{"formula": "monoclinic S2 Se1 Te1 Zr2", "sg": "Pm, #6", "xc": "LDA", "remark": "doubtful", "DOS within ~0.2 eV of E_F [states/eV per atom]": 0.145}
{"formula": "tetragonal Hf2 Si1", "sg": "I4/mcm, #140", "case": "(100) surface plane, film 12.9 angstroms in thickness", "xc": "WC", "DOS within ~0.2 eV of E_F [states/eV per atom]": 0.582}
{"formula": "Ru2GeSi", "sg": "Pmn21", "case": "(100) surface, 8.9 Å film", "xc": "GGA-PBEsol", "DOS within ~0.2 eV of E_F [states/eV per atom]": 0.825}
{"formula": "LiBi", "sg": "P4/mmm", "case": "(110) surface, 14.2 Å film", "xc": "LDA", "DOS within ~0.2 eV of E_F [states/eV per atom]": 0.430}
{"formula": "alpha-Ta2C", "case": "(10-10) surface plane, film 13.4 angstroms in thickness", "xc": "GGA-PBE", "DOS within ~0.2 eV of E_F [states/eV per atom]": 0.602}
{"formula": "hexagonal B1 C1 Fe1", "sg": "P63mc, #186", "case": "(10-10) surface plane, film 9.4 angstroms in thickness", "xc": "GGA-PBE", "remark": "doubtful: the cells may differ in a second way, such as a distortion that only some of them made, so their differences needn't come from the stated change", "DOS within ~0.2 eV of E_F [states/eV per atom]": 0.479, "spin polarization near E_F [%]": -44.19, "largest single-site spin moment (m_max) [μB]": 2.649}
{"formula": "dhcp Pd", "sg": "P63/mmc", "xc": "optB88-vdW", "DOS within ~0.2 eV of E_F [states/eV per atom]": 2.287, "mean carrier speed at the Fermi energy [10⁵ m/s]": 2.164}
{"formula": "MgCd", "sg": "Pmma", "case": "(110) surface, 5.5 Å film", "xc": "GGA-PBEsol", "remark": "doubtful", "DOS within ~0.2 eV of E_F [states/eV per atom]": 0.419}
{"formula": "hexagonal Li5 Mg1", "sg": "P-62m, #189", "case": "(10-10) surface plane, film 4.6 angstroms in thickness", "xc": "RPBE", "DOS within ~0.2 eV of E_F [states/eV per atom]": 0.518}
{"formula": "WVN2", "sg": "P-3m1", "case": "(10-10) surface, 7.3 Å film", "xc": "WC", "DOS within ~0.2 eV of E_F [states/eV per atom]": 0.654}
{"formula": "Cu3 Sb1", "case": "(100)-cut slab, roughly 9 Å in thickness, outermost Cu sites occupied by Ag", "xc": "optB88-vdW", "DOS within ~0.2 eV of E_F [states/eV per atom]": 0.305}
{"formula": "eta-AuSn4", "sg": "Ccce, #68", "case": "(001) surface plane, film 13.1 angstroms in thickness", "xc": "GGA-PBE", "remark": "doubtful", "DOS within ~0.2 eV of E_F [states/eV per atom]": 0.523}
{"formula": "rhombohedral Ge2 Pb1 Si1", "sg": "R3m, #160", "case": "(11-20) surface plane, film 8.3 angstroms in thickness", "xc": "GGA-PBEsol", "remark": "doubtful", "DOS within ~0.2 eV of E_F [states/eV per atom]": 0.221}
{"formula": "HfB2", "case": "(11-20) film, about 8 Å thick, with Sc for the outermost Hf", "xc": "GGA-PBEsol", "DOS within ~0.2 eV of E_F [states/eV per atom]": 0.384}
{"formula": "tetragonal Co2 Hf1 Si2", "sg": "I4/mmm, #139", "case": "(100) surface plane, film 7.4 angstroms in thickness", "xc": "GGA-PBE", "DOS within ~0.2 eV of E_F [states/eV per atom]": 0.946}
{"formula": "tetragonal Au1 Pt1", "sg": "P4/mmm, #123", "case": "(110) surface plane, film 5.9 angstroms in thickness", "xc": "GGA-PBEsol", "DOS within ~0.2 eV of E_F [states/eV per atom]": 0.909}
{"formula": "hexagonal Ca1 Cu1 P1", "sg": "P63/mmc, #194", "xc": "revPBE+D3(BJ)", "remark": "doubtful", "DOS within ~0.2 eV of E_F [states/eV per atom]": 0.052}
{"formula": "α-Zr", "sg": "P63/mmc", "case": "(11-20) surface, 9.7 Å film", "xc": "PW91", "DOS within ~0.2 eV of E_F [states/eV per atom]": 1.117}
{"formula": "trigonal Au1 Cu3 Sn4", "sg": "P-3m1, #164", "xc": "GGA-PBEsol", "DOS within ~0.2 eV of E_F [states/eV per atom]": 0.352}
{"formula": "Pt2SSe2Te", "sg": "P3m1", "case": "sheet, 3 layers", "xc": "MS2", "DOS within ~0.2 eV of E_F [states/eV per atom]": 0.211}
{"formula": "cubic Mo1 Ni1 Si1", "sg": "F-43m, #216", "case": "(110) surface plane, film 9.8 angstroms in thickness", "xc": "BLYP", "DOS within ~0.2 eV of E_F [states/eV per atom]": 1.223, "spin polarization near E_F [%]": 28.87, "largest single-site spin moment (m_max) [μB]": 0.718}
{"formula": "In", "sg": "Im-3m", "case": "(111) surface, 20.4 Å film", "xc": "r²SCAN", "remark": "doubtful", "DOS within ~0.2 eV of E_F [states/eV per atom]": 0.353}
{"formula": "orthorhombic ordered ZrSi0.5Ge0.5", "sg": "Pmn21, #31", "case": "(100) surface plane, film 7.6 angstroms in thickness", "xc": "LDA", "DOS within ~0.2 eV of E_F [states/eV per atom]": 0.500}
{"formula": "monoclinic ordered Ta0.5Nb0.5", "sg": "P21/m, #11", "xc": "vdW-DF-C09", "DOS within ~0.2 eV of E_F [states/eV per atom]": 1.327}
{"formula": "tetragonal WSi2", "case": "(001) surface plane, film 11.7 angstroms in thickness", "xc": "GGA-PBE", "DOS within ~0.2 eV of E_F [states/eV per atom]": 0.495}
{"formula": "monoclinic Ni3 Sn4", "sg": "C2/m, #12", "case": "(110) surface plane, film 11.6 angstroms in thickness", "xc": "GGA-PBE", "DOS within ~0.2 eV of E_F [states/eV per atom]": 0.642}
{"formula": "Fe2PtNi", "sg": "C2/m", "xc": "GGA-PBE", "DOS within ~0.2 eV of E_F [states/eV per atom]": 0.851, "mean carrier speed at the Fermi energy [10⁵ m/s]": 3.151, "spin polarization near E_F [%]": -59.57, "largest single-site spin moment (m_max) [μB]": 2.788}
{"formula": "HfPtSi2", "sg": "Pmc21", "xc": "optB88-vdW", "DOS within ~0.2 eV of E_F [states/eV per atom]": 0.489}
{"formula": "omega-Ti", "case": "(10-10) surface plane, film 6.6 angstroms in thickness", "xc": "GGA-PBE", "DOS within ~0.2 eV of E_F [states/eV per atom]": 1.776}
{"formula": "CrB-type SrSi", "case": "(100) surface plane, film 9.6 angstroms in thickness", "xc": "PBE+D3(BJ)", "DOS within ~0.2 eV of E_F [states/eV per atom]": 0.527}
{"formula": "rock-salt ZrN", "case": "(001) surface plane, film 18.2 angstroms in thickness", "xc": "GGA-PBE", "DOS within ~0.2 eV of E_F [states/eV per atom]": 0.312}
{"formula": "W2Mo", "sg": "Fmmm", "case": "(001) surface, 13.4 Å film", "xc": "GGA-PBE", "DOS within ~0.2 eV of E_F [states/eV per atom]": 0.625}